Calculated properties

## Si(100)-(2×1), with one H on each dimer atom, reaction Si-H* + HfCp2Me2 → Si-Hf(C5H5)2Me* + CH4 (HfCp2Me2 = bis(cyclopentadienyl)dimethylhafnium), 1.18 nm² cell, gas at 10 Pa
transition-state theory on optB88-vdW//r2SCAN+rVV10 results
remark: r2SCAN+rVV10 missed its lab check on sticking probabilities
log10 of the net rate per site in s⁻¹, ignoring competing reactions (150 °C): -6.4
log10 of the net rate per site in s⁻¹, ignoring competing reactions (250 °C): -5.6
log10 of the net rate per site in s⁻¹, ignoring competing reactions (350 °C): -5.1
log10 of the net rate per site in s⁻¹, ignoring competing reactions (450 °C): -4.7

## Ge(100)-2×1:H, with a single H on every dimer atom, reaction GeH4 → GeH3* + H*, cell footprint 1.28 nm², gas pressure set to 10 Pa
transition-state theory on optB88-vdW//r2SCAN+rVV10 results
remark: r2SCAN+rVV10 missed its lab check on sticking probabilities; with estimated vibrations
log10 of the net rate per site in s⁻¹, ignoring competing reactions (150 °C): -14.0
log10 of the net rate per site in s⁻¹, ignoring competing reactions (250 °C): -10.8
log10 of the net rate per site in s⁻¹, ignoring competing reactions (350 °C): -8.8
log10 of the net rate per site in s⁻¹, ignoring competing reactions (450 °C): -8.9